At the CCSD(T) at the basis limit level, the SiHF insertion step at the H3Si–SnH3 bond shows an insertion TS energy relative to isolated reactants of 12.76 kJ mol⁻¹ and an overall reaction energy of -180.60 kJ mol⁻¹.
At the a tunnelling model on r2SCAN (VASP, relaxed) level, In for Si in plane 2 (site 1, with 4 Si as neighbours) at a contact of amorphous Ti0.33Si0.67 on Si, sample 2 shows a log₁₀(ρc in Ω·cm²) of -9.11.
According to r2SCAN, S for Si in plane 2 (site 1, with 4 Si as neighbours) at a contact of amorphous Ti0.50Si0.50 on Si, sample 19 has a dopant-induced volume change of 9.16 Å^3, a residual ΔE after dopant removal of 0.00019 eV and an unsigned residual change in volume following dopant removal of 0.17 Å^3.
At the HSE06 with spin–orbit coupling level, Sb for Si in plane 2 (site 1, with 4 Si as neighbours) at a contact of amorphous Pt0.50Si0.50 on Si, sample 1 shows a segregation energy ΔE_seg vs. bulk of -0.85 eV and an electron Schottky barrier shift ΔφBn of -0.580 eV.